Calculations on a Re substitutional on Al in w-aluminium nitride (charge -1, spin 5/2, about C3v symmetry, nucleus: N with 4 Al at 1.89 to 1.90 Å, 3.26 Å from the atom with the most spin) with HSE yield a principal ¹⁴N hyperfine value (smallest in size) of 1.45 MHz, a principal ¹⁴N hyperfine value (middle in size) of 1.45 MHz, a principal ¹⁴N hyperfine value (largest in size) of 2.29 MHz and a core-polarization part of the isotropic ¹⁴N hyperfine coupling of -0.13 MHz.
Calculations on a Zn–Be defect pair (Zn_Ga–Be_Ga) in wurtzite gallium mononitride (space group P63mc, No. 186) (charge -1, spin 1/2, about C1 symmetry, nucleus: N with 1 Be at 1.81 Å, 2 Ga at 1.95 to 1.96 Å and 1 Zn at 2.30 Å, with the most spin) with HSE yield a principal ¹⁴N hyperfine value (smallest in size) of -9.98 MHz, a principal ¹⁴N hyperfine value (middle in size) of -10.4 MHz, a principal ¹⁴N hyperfine value (largest in size) of 85.8 MHz and a core-polarization part of the isotropic ¹⁴N hyperfine coupling of -32.6 MHz.
With HSE, we obtain for a Mg–B defect pair (Mg_Si–B_Si) in β-trisilicon tetranitride (space group P63/m, No. 176) (charge -2, spin 1/2, about Cs symmetry, nucleus: N with 1 B at 1.60 Å and 2 Si at 1.72 to 1.73 Å, 2.52 Å from the atom with the most spin, mean of 2 alike) a principal ¹⁴N hyperfine value (smallest in size) of 5.33 MHz, a principal ¹⁴N hyperfine value (middle in size) of 5.37 MHz, a principal ¹⁴N hyperfine value (largest in size) of 11.8 MHz and a core-polarization part of the isotropic ¹⁴N hyperfine coupling of -1.84 MHz.
Calculations on a B antisite on the N site in BN (boron nitride) (space group F-43m, No. 216) (charge +1, spin 1/2, about Cs symmetry, nucleus: N with 4 B at 1.55 to 1.57 Å, 2.54 Å from the atom with the most spin, mean of 2 alike) with HSE (remark: the ground state is unsure) yield a principal ¹⁴N hyperfine value (smallest in size) of 4.53 MHz, a principal ¹⁴N hyperfine value (middle in size) of 4.60 MHz, a principal ¹⁴N hyperfine value (largest in size) of 12.0 MHz and a core-polarization part of the isotropic ¹⁴N hyperfine coupling of -2.23 MHz.